Calculated properties

| formula | symmetry | system | theory | remark | result |
|---|---|---|---|---|---|
| two-atom system of uncharged Ni and Cs in free space | - | lowest-energy state found, with respect to the isolated atoms | scalar-relativistic LDA | not checked against measurements | E_int at R = 0.3 Å 9281.4 eV; E_int at R = 0.35 Å 6229.3 eV; E_int at R = 0.4 Å 4372.4 eV; E_int at R = 0.45 Å 3092.8 eV; E_int at R = 0.5 Å 2204.4 eV; E_int at R = 0.6 Å 1199.7 eV |
| amorphous In-Zn-O with In:Zn = 5:1 | - | O atom (bonded to 3 In and 1 Zn at 1.99 to 2.23 Å), melt-quench model no. 2, without defects | DFT (r2SCAN) | such values missed their lab check; a learned potential made the glass | ¹⁷O QCC (C_Q) 2.45 MHz; asymmetry parameter of the nuclear quadrupole interaction 0.40 |
| amorphous oxide with a metal composition of In:Ga:Zn = 3:1:2 | - | O atom (neighbours Ga at 1.93 Å (which has 5 O), In at 2.13 Å (6 O), In at 2.16 Å (6 O), Zn at 2.31 Å (5 O)), melt-quench model no. 1, without defects | r2SCAN ΔSCF | not checked against measurements; a learned potential made the glass | O 1s XPS binding energy shift vs. the mean over O atoms in the defect-free film 0.00 eV |
| RuO4 on unpassivated, bare Ir(111) | - | molecular adsorption, coverage 0.98 nm⁻² | r2SCAN+rVV10 | at best metastable, as a reacted form is lower in r2SCAN+rVV10 | energy cost of deforming the surface to its adsorbed geometry 0.35 eV; adsorbate preparation energy 5.26 eV; interaction energy of the deformed adsorbate and surface -9.01 eV; nonlocal dispersion component of E_ads -0.57 eV; adsorption-induced change in zero-point energy 0.01 eV; highest harmonic vibrational frequency of the adsorbate 958 cm^-1 |
| the 180° domain wall on (110) in tetragonal PbTiO3 | - | - | DFT (r2SCAN) | the same calculation in r2SCAN+rVV10 missed its lab check | width 2ξ of the hyperbolic-tangent domain wall profile 2.4 Å |
| Al | Fm-3m | N-S pair, with N interstitial and S substituting off-center for Al,, 108-site supercell, pair separation 3.49 Å, 1 common host neighbor, N coordinated by 4 Al and S by 3 Al | PBEsol on rescaled r2SCAN geometries | not checked against measurements; takes r2SCAN's k-mesh correction, which is too large for this functional; may include binding to the vacancy beside S | E_bind (> 0 attractive, < 0 repulsive) 0.108 eV |
| TiCl4 on the SrO-terminated, hydroxylated tetragonal SrTiO3(001) surface (3.3 nm⁻² OH bridging two Sr atoms, 3.3 nm⁻² lattice OH) | - | molecular adsorption, coverage 0.83 nm⁻² | r2SCAN+rVV10 | the real surface's reconstruction is left out; the surface is metastable, as it has a lower form; a bond of the surface opens | shortest bond length between an Cl atom of the adsorbate and an Sr atom of the surface 3.01 Å; shortest bond length between an Ti atom of the adsorbate and an O atom of the surface 1.84 Å; closest H···Cl hydrogen-bonding contact, surface O-H as donor 1.94 Å; largest change in Ti-Cl bond length on adsorption 0.337 Å |
| loss of CF3 from C7F8 to give C6F5 in the gas phase | - | parent molecule: octafluorotoluene | PBE0-D3(BJ)//ωB97X-D3(BJ) | not checked against measurements | bond dissociation energy at 0 K 4.41 eV |
| *Al(CH3)Cl → *Al(CH3) + *Cl over Co(0001) | - | - | r2SCAN+rVV10//rev-vdW-DF2 | this method puts whole depositions too far uphill | reaction energy at infinite separation of the adsorbed species -0.42 eV |
| beta-Si3N4 | P63/m | C on Si's site, charge +1, Cs symmetry, local vibrational mode: the highest of 2, mainly a stretch of N-C | DFT (r2SCAN) | - | harmonic vibrational frequency shift on substituting ¹³C for the defect's ¹²C -30.1 cm^-1; isotopic shift in harmonic frequency on replacing ¹⁴N with ¹⁵N at a site 1.38 Å from the defect's C -9.1 cm^-1 |
| a Ga dangling bond (backed by three N) with Si in place of the Ga near the interface of Al2SiO5 on GaN(0001) | - | 0.8 Å into the GaN from interface 1, the Ga face, (0001), of GaN against Al2SiO5 | hybrid DFT (HSE06) | one site in one model; this method missed its lab check | isotropic part of the 29Si hyperfine tensor at the atom with the largest spin, charge state +1 -837.4 MHz |
| free-standing puckered GeS ML with Ge at one S site | - | - | rev-vdW-DF2 | the same atoms are lower as another defect; not checked against measurements | formation energy when neutral (from diamond-structure Ge and α-S) 2.29 eV; E^f(q = 0) at the Ge-rich limit 1.83 eV; E^f(q = 0) at the S-rich limit 2.75 eV |